WTa2Zr2C5 [Cm, No. 8], V_Zr^0 defect (site 1 of 2), 30-atom cell, from the pure elements | HSE06 hybrid DFT (remark: doubtful: it includes the strain energy of another functional's geometry) | defect formation enthalpy ΔHf: 5.73 eV